First-principles data

With r2SCAN meta-GGA, we obtain for Hg3Cd5S5Se3 [P3m1] (on the lattice of Hg3Zn5S5Se3) a calculated electronic band gap of 0.47 eV. With HSE06 hybrid DFT, we obtain for FeRuP₄ [P2/m, No. 10] a calculated electronic band gap of 1.13 eV. Experimentally, Y2S3 (monoclinic, P21/m) has a band gap of 2.58 eV. Calculations on Y₂S₃ [Fddd, No. 70] with HSE06 hybrid DFT yield a calculated electronic band gap of 2.74 eV. Calculations on InAg₄La [Cmmm, No. 65] with HSE03 yield a calculated electronic band gap of 0.00 eV. With B3PW91, we obtain for AuSr₂LiO₄ [P4/mmm, No. 123] a calculated electronic band gap of 3.23 eV. With DFT (PBEsol), we obtain for ordered Si₀.₂₅Ge₀.₇₅ [R3m, No. 160] (biaxial ε∥ = -3%, (0001) plane) (remark: doubtful: the gap is so narrow that the bands may be crossed or inverted) a calculated electronic band gap of 0.11 eV. Calculations on BeMg₃H₄F₄ [C2, No. 5] with r2SCAN meta-GGA yield a calculated electronic band gap of 5.96 eV. Experiment gives YSi2 (phase not stated) a band gap of 0 eV (metallic, no gap). Calculations on ThSi2-type YSi₂ [I4₁/amd, No. 141] with rev-vdW-DF2 yield a calculated electronic band gap of 0.00 eV. Calculations on AlWMo [Cmcm, No. 63] with HSE06 hybrid DFT yield a calculated electronic band gap of 0.00 eV. Calculations on ordered In₀.₅Al₀.₅P₀.₇₅As₀.₂₅ [P4̄m2, No. 115] (uniaxial ε_[110] = +3%, ε⊥ = 0) with DD-r2SCANH yield a calculated electronic band gap of 2.01 eV. Calculations on Hf2ZnN [R-3m] (+2.4% biaxial strain in the (0001) plane) with r2SCAN meta-GGA yield a calculated electronic band gap of 0.00 eV. With vdW-DF-cx, we obtain for Cu₂BaGeS₃Se [P1, No. 1] (biaxial ε∥ = -1%, (100) plane) a calculated electronic band gap of 0.92 eV. With DFT (PBEsol), we obtain for Zr₄N₂AsSb [P6̄m2, No. 187] a calculated electronic band gap of 0.00 eV. As measured, In2CdTe4 (I-4) at ambient pressure has a band gap of 1.15 eV (indirect). With HSE06 hybrid DFT, we obtain for defect chalcopyrite In₂CdTe₄ (external pressure of 4 GPa) a calculated electronic band gap of 1.66 eV. Calculations on ordered Ga₁.₅Al₀.₅PN [Pm, No. 6] with PBE0-1/3 yield a calculated electronic band gap of 2.28 eV. Calculations on Sc2HfN3 [Immm] with HSE06 hybrid DFT yield a calculated electronic band gap of 0.00 eV. Calculations on TaMo2WN2 [P4mm] with HSE06 hybrid DFT yield a calculated electronic band gap of 0.00 eV. With DD-RSH-CAM, we obtain for ordered Cs₀.₅KRb₀.₅AuP [Pm, No. 6] (biaxial ε∥ = +1%, (001) plane) a calculated electronic band gap of 1.95 eV. With HSE06 hybrid DFT, we obtain for BaAu2InSn [I-4m2] a calculated electronic band gap of 0.00 eV. Calculations on GaSrBS₄ [P4/nbm, No. 125] with r2SCAN0 yield a calculated electronic band gap of 4.61 eV. Calculations on Na₂H₆PtO₆ [P3̄, No. 147] with HSE06+D3 yield a calculated electronic band gap of 4.55 eV. With r2SCAN meta-GGA, we obtain for Ba6ZrSe6S2 [I4/mmm] a calculated electronic band gap of 2.32 eV. With HSE06 hybrid DFT, we obtain for InRu₂Nb [Fm3̄m, No. 225] (remark: doubtful) a calculated electronic band gap of 0.31 eV. With HSE06 hybrid DFT, we obtain for SrBaPCl [R3m, No. 160] a calculated electronic band gap of 2.09 eV.